DFT results

According to r2SCAN, La₂Au₆Al in P3̄m1 (-1.6% uniaxial strain along [0001]) has a lattice constant a of 6.407 Å, a c lattice constant of 5.479 Å, a volumetric mass density of 12.67 g/cm³, a ⟨d_NN⟩ of 2.723 Å, a shortest Au–neighbor distance in the first coordination shell of 2.603 Å and a longest Au bond length in the first coordination shell of 3.444 Å.

At the r2SCAN level, ordered In₀.₆Al₀.₄P in R3̄m shows a lattice constant a of 3.760 Å, a c lattice constant of 46.16 Å, a volumetric mass density of 4.877 g/cm³ and a ⟨d_NN⟩ of 2.621 Å.

According to PBEsol, In₄NPBi₂ in P3m1 (at 8 GPa) has a lattice constant a of 3.354 Å, a c lattice constant of 18.25 Å, a volumetric mass density of 8.617 g/cm³, a ⟨d_NN⟩ of 2.523 Å, a shortest In–neighbor distance in the first coordination shell of 2.091 Å and a longest In bond length in the first coordination shell of 3.354 Å.

At the r2SCAN level, Ti3Rh2Cu2Al in Pmm2 (+0.8% biaxial strain in the (001) plane) shows a lattice constant a of 4.377 Å, a unit cell dimension b of 4.446 Å, a c lattice constant of 6.021 Å, a volumetric mass density of 7.134 g/cm³, a ⟨d_NN⟩ of 2.502 Å and a shortest Ti–neighbor distance in the first coordination shell of 2.471 Å.

At the r2SCAN+D3(BJ) level, TaNb₂MoS₈ in Pmm2 shows a lattice constant a of 3.292 Å, a unit cell dimension b of 12.20 Å, a c lattice constant of 5.710 Å, a volumetric mass density of 5.207 g/cm³, a ⟨d_NN⟩ of 2.443 Å and a shortest S–neighbor distance in the first coordination shell of 2.426 Å.

According to PBEsol, CuAu-ordered Ga2PAs in P-4m2 (+2% biaxial strain in the (001) plane) has a lattice constant a of 4.001 Å, a c lattice constant of 5.444 Å, a volumetric mass density of 4.675 g/cm³, a ⟨d_NN⟩ of 2.406 Å, a shortest As–neighbor distance in the first coordination shell of 2.448 Å and a longest As bond length in the first coordination shell of 2.448 Å.

According to HSE06, Pb₄CdTe₅ in C2/m (at 3 GPa) has a lattice constant a of 14.75 Å, a unit cell dimension b of 4.458 Å, a c lattice constant of 10.89 Å, a volumetric mass density of 8.391 g/cm³, a ⟨d_NN⟩ of 3.100 Å and a shortest Cd–neighbor distance in the first coordination shell of 3.018 Å.

According to r2SCAN, Sr₂Cu₂Al in R3̄m (-1.2% biaxial strain in the (0001) plane) has a lattice constant a of 4.217 Å, a c lattice constant of 27.83 Å, a volumetric mass density of 3.828 g/cm³, a ⟨d_NN⟩ of 2.678 Å, a shortest Cu–neighbor distance in the first coordination shell of 2.468 Å and a longest Cu bond length in the first coordination shell of 2.566 Å.